First-principles data

With GGA-PBEsol, we obtain for Ca<sub>4</sub>As<sub>2</sub>Se (P-6m2) a density of 3.060 g/cm³, a mean distance to the nearest neighbour of 2.870 Å, a lattice constant a of 4.732 Å, a lattice constant c of 10.89 Å and a mean distance from As to its 3 nearest neighbours of 2.842 Å.